Simulation summary

GaN, vacancy-Be pair (V<sub>N</sub>–Be<sub>Ga</sub>), charge +2, atom: Be with 3 N at 1.69 to 1.70 Å, part of the defect by r2SCAN ΔSCF (remark: such values missed their lab check, which had only other elements; functionals differ on Be's initial-state shifts) => Be 1s initial-state CLS vs. Be_Ga (q = -1) 1.02 eV, final-state component of the Be 1s CLS (vs. Be_Ga with q = -1) 0.26 eV